Task: estimate the DFT-PBEsol result for Ag(i) migration in carbon (space group Fd-3m, cubic) (path: the lowest for long-range travel, charge +1) (remark: the same calculation in r2SCAN missed its lab check).
Answer: migration volume (positive if pressure raises the barrier) 0.2 Å^3, biaxial strain sensitivity of the activation energy for migration, (001) plane, tension positive -9 meV/%, lower limit over orientations of the slope of hopping barrier versus tensile strain, uniaxial loading along [110] -343 meV/% and max. dE_m/dε over orientations (uniaxial stress ∥ [110], tensile ε > 0) 338 meV/%

Q: What does rev-vdW-DF2 give for a substitutional In impurity at a lattice site 2.5 Å beneath the (110) surface of Cu?
A: The perpendicular height of indium measured from the outermost atoms of the clean surface is -2.41 angstrom, the off-center displacement of In is 0.06 angstrom, the minimum In–Cu interatomic distance is 2.61 angstrom, the AIM atomic charge q_In is 0.40 e and the maximal displacement magnitude among host atoms is 0.20 angstrom.

Q: What does DFT-r2SCAN give for a Zn atom (bonded to 4 O; 2.47 Å from the defect) at interstitial H (charge -1; as a hydroxyl; nearest metals Zn at 2.5 Å, Zn at 2.5 Å, Zn at 2.6 Å, Zn at 2.8 Å and Zn at 3.0 Å) in a-InGaZnO (In:Ga:Zn = 1:3:6) (remark: not checked against measurements; a learned potential made the glass; it may ionize in a larger cell; metals trap two of the electrons, and in HSE06 such forms are almost never as stable as charge +1; without the cell's charged background, about 0.2 eV higher per unit of positive charge; with the core hole its sign may differ)?
A: The initial-state ΔBE(Zn 1s) vs. the Zn mean in the defect-free film is -0.42 eV and the Zn 1s binding energy shift in the initial-state approximation, relative to the same atom without the defect is 0.24 eV.

Q: What does DFT-r2SCAN give for an O atom (bonded to 3 In and 1 Zn; 3.15 Å from the defect) at an O vacancy (charge +2; the missing O was bonded to 4 In; nearest metals In at 2.3 Å, In at 2.3 Å, In at 2.3 Å, In at 2.5 Å and In at 3.3 Å) in amorphous In-Zn oxide (In:Zn = 1:1) (remark: such values missed their lab check; a learned potential made the glass; the structure isn't a minimum in HSE06; includes a lasting rearrangement of the glass)?
A: The C_Q(¹⁷O) is -1.44 MHz and the asymmetry ηQ of the quadrupole coupling tensor is 0.68.